DFT results

Formula & Method & Remark & Static dielectric constant \\
\hline
glassy Sn–Zn–O (20 at.% Sn, 20 at.% Zn and 60 at.% O) & DFT (r2SCAN) & a learned potential made the glass & 14.181 \\
glassy SbTeS (atomic ratio Sb:Te:S = 41:30:29) & DFT (r2SCAN) & a learned potential made the glass & 35.359 \\
glassy Si–Sr–B–O (19.5 at.% Si, 10.3 at.% Sr, 8.4 at.% B and 61.8 at.% O) & DFT (r2SCAN) & a learned potential made the glass & 6.346 \\
glassy Hf–Ta–W–O (14.1 at.% Hf, 11.1 at.% Ta, 4.8 at.% W and 70.1 at.% O) & DFT (r2SCAN) & a learned potential made the glass & 16.754 \\
amorphous Ge46S54 & DFT (r2SCAN) & a learned potential made the glass & 15.116 \\
glassy Al–Sc–Si–Hf–O–N (25.2 at.% Al, 8.8 at.% Sc, 5.9 at.% Si, 2.1 at.% Hf, 40 at.% O and 18 at.% N) & DFT (r2SCAN) & a learned potential made the glass & 12.290 \\
glassy Hf–Y–Ti–O (27.6 at.% Hf, 4.1 at.% Y, 2.4 at.% Ti and 66 at.% O) & DFT (r2SCAN) & a learned potential made the glass & 18.565 \\
glassy Sn–Al–O (25.2 at.% Sn, 9.8 at.% Al and 65 at.% O) & DFT (r2SCAN) & a learned potential made the glass & 13.095 \\